Calculations on InGaO3 (space group R3) (R3 order with 88% unlike pairs) with PBE yield a total energy with respect to the R-3-ordered phase of 18.50 meV per atom.